| Compound | Space group | Case | Theory | Result |
|---|---|---|---|---|
| Ba4AlIn3Sn4H4 | P3m1, No. 156 | - | r2SCAN | volume 26.2 Å³/atom |
| NbIrCo | P6_3/mmc, No. 194 | - | PBEsol | single-crystal elastic constant C33 542.4 GPa; single-crystal elastic constant C44 107.8 GPa; Poisson's ratio (Voigt–Reuss–Hill average) 0.309; v_L (polycrystal) 5.747 km s⁻¹; speed of sound (shear waves, polycrystal) 3.022 km s⁻¹; elastic Debye temperature θ_D 421.4 K |
| silver antimony sulfide | P4mm, No. 99 | (100)-oriented surface, 8.2 Å thick layer | r2SCAN | electron affinity (EA) 4.43 eV |
| LuBiO4 | C2/c, No. 15 | neutral Lu vacancy (VLu), 24-atom host supercell | AM05 | net spin magnetisation per cell 3 μ_B; maximum atom-resolved spin moment 0.735 μ_B |